DFT results

## SrCa2Te3 (Immm), (001) surface, 20.4 Å film
DFT-HSE06 results
surface energy per unit area: 0.7 J/m2

## ordered Cd₀.₈Hg₀.₂Se (#119), (100)-oriented surface, film thickness 4.3 Å
PET-OMat-S (machine-learned potential) results
surface energy per unit area: 0.2 J/m2

## ordered K₀.₅Na₀.₅GeAs (#156), (112̄0)-oriented surface, film thickness 7.6 Å
LAK results
remark: doubtful: it includes the strain energy of another functional's geometry
surface energy per unit area: 0.5 J/m2

## ordered Mg₀.₅Hg₀.₅S (#8), (010)-oriented surface, film thickness 5.7 Å
HISS results
remark: doubtful: it includes the strain energy of another functional's geometry
surface energy per unit area: 0.4 J/m2

## Ti₄RuPd (#123), (110)-oriented surface, film thickness 4.3 Å
MACE-MPA-0 (machine-learned potential) results
surface energy per unit area: 1.8 J/m2

## Co₂Ag₃Cu (#156), (112̄0)-oriented surface, film thickness 4.0 Å
DFT-PBEsol results
surface energy per unit area: 1.4 J/m2

## Ga (Cmcm), (010) surface, 8.0 Å film
r2SCAN+D3(BJ) results
surface energy per unit area: 0.9 J/m2
measured: Ga (Cmce): mean surface energy = 0.77 J/m² (293 K)

## BaSr2Mg2In2 (R-3m), (11-20) surface, 10.4 Å film
DFT-PBEsol results
surface energy per unit area: 0.6 J/m2

## Ba3Ge4 (Immm), (010) surface, 5.0 Å film
DFT-HSE06 results
remark: doubtful: it includes the strain energy of another functional's geometry
surface energy per unit area: 0.7 J/m2

## TiCo2Si (Fm-3m), (110) surface, 8.0 Å film
vdW-DF2 results
remark: doubtful: it includes the strain energy of another functional's geometry
surface energy per unit area: 1.4 J/m2

## Sc₂Pd₂Ge (#15), (100)-oriented surface, film thickness 8.5 Å
r2SCAN+D3(BJ)+SOC results
remark: doubtful: it includes the strain energy of another functional's geometry
surface energy per unit area: 1.9 J/m2

## HfCrSi (#62), (010)-oriented surface, film thickness 3.4 Å
DFT-r2SCAN results
surface energy per unit area: 2.4 J/m2